| compound | space group | system | functional | result |
|---|---|---|---|---|
| SrCdF4 | R-3m | at 4 GPa | r2SCAN+D3(BJ) | calculated Eg 5.05 eV |
| CdSn3O4 | P4mm | on the lattice of ZnSn3O4 | rev-vdW-DF2 | average nearest-neighbour interatomic distance 2.218 Å; average distance from the Cd site to its 4 nearest neighbors 2.204 Å |